Simulation summary

GdO2 (C2/m, No. 12), at 300 kelvin by DFT-r2SCAN → phononic part of the thermal conductivity 12 W m-1 K-1, κ_lat without phonon-isotope scattering 12 W m-1 K-1, κ_L at 100 nm grain size 7.3 W m-1 K-1, phononic thermal diffusivity 4.8 mm²/s, ρc_v 2.50 MJ/(m³ K), anharmonic phonon line width in % of frequency (heat-capacity-weighted average) 1.6
CrWO3 (P21/c, No. 14), at 300 kelvin by r2SCAN+U → κ_L along a 11 W m-1 K-1, lattice thermal conductivity along the b axis 11 W m-1 K-1, c-axis lattice thermal conductivity 9.1 W m-1 K-1
TiNiGe half-Heusler, at 600 kelvin by DFT-r2SCAN → phononic part of the thermal conductivity 13 W m-1 K-1, κ_lat without phonon-isotope scattering 14 W m-1 K-1, κ_L at 100 nm grain size 9.1 W m-1 K-1, phononic thermal diffusivity 4.7 mm²/s, ρc_v 2.73 MJ/(m³ K), anharmonic phonon line width in % of frequency (heat-capacity-weighted average) 0.70
Sr3Ga4O9 (P-1, No. 2), at 300 kelvin by DFT-r2SCAN → phononic part of the thermal conductivity 2.2 W m-1 K-1, κ_lat without phonon-isotope scattering 2.2 W m-1 K-1, κ_L at 100 nm grain size 1.7 W m-1 K-1, phononic thermal diffusivity 1.0 mm²/s, ρc_v 2.15 MJ/(m³ K), anharmonic phonon line width in % of frequency (heat-capacity-weighted average) 2.7
Mn4Ta2O9 (P-3c1, No. 165), at 600 kelvin by r2SCAN+U → κ_L along a 2.2 W m-1 K-1, lattice thermal conductivity along the b axis 2.2 W m-1 K-1, c-axis lattice thermal conductivity 2.4 W m-1 K-1
sigma-Nb2Al, at 600 kelvin by DFT-r2SCAN (remark: metallic, and in good metals electrons carry most of the heat; the lattice part leaves out scattering by electrons, so may be too high) → κ_L along a 7.5 W m-1 K-1, lattice thermal conductivity along the b axis 7.5 W m-1 K-1, c-axis lattice thermal conductivity 10 W m-1 K-1
Ba4GaSbO8 (Cmmm, No. 65), at 300 kelvin by DFT-r2SCAN → phononic part of the thermal conductivity 3.9 W m-1 K-1, κ_lat without phonon-isotope scattering 3.9 W m-1 K-1, κ_L at 100 nm grain size 2.7 W m-1 K-1, phononic thermal diffusivity 1.8 mm²/s, ρc_v 2.22 MJ/(m³ K), anharmonic phonon line width in % of frequency (heat-capacity-weighted average) 2.5
tetragonal spinel copper(II) chromite, at 600 kelvin by r2SCAN+U → κ_L along a 3.5 W m-1 K-1, lattice thermal conductivity along the b axis 3.5 W m-1 K-1, c-axis lattice thermal conductivity 3.0 W m-1 K-1
ZrSeS2 (P21/m, No. 11), at 300 kelvin by r2SCAN+rVV10 → κ_L along a 9.5 W m-1 K-1, lattice thermal conductivity along the b axis 23 W m-1 K-1, c-axis lattice thermal conductivity 1.7 W m-1 K-1
BaMg2(PO4)2 (R-3, No. 148), at 600 kelvin by DFT-r2SCAN → phononic part of the thermal conductivity 2.6 W m-1 K-1, κ_lat without phonon-isotope scattering 2.7 W m-1 K-1, κ_L at 100 nm grain size 2.4 W m-1 K-1, phononic thermal diffusivity 0.88 mm²/s, ρc_v 2.99 MJ/(m³ K), anharmonic phonon line width in % of frequency (heat-capacity-weighted average) 3.6
Ba2OTe (P4/nmm), at 300 K by r2SCAN+rVV10 → phononic part of the thermal conductivity 3.0 W m-1 K-1, κ_lat without phonon-isotope scattering 3.0 W m-1 K-1, κ_L at 100 nm grain size 2.4 W m-1 K-1, phononic thermal diffusivity 2.4 mm²/s, ρc_v 1.24 MJ/(m³ K), anharmonic phonon line width in % of frequency (heat-capacity-weighted average) 2.8
CrHfNbO6 (P42nm), at 600 K by r2SCAN+U → κ_L along a 3.8 W m-1 K-1, lattice thermal conductivity along the b axis 3.8 W m-1 K-1, c-axis lattice thermal conductivity 4.7 W m-1 K-1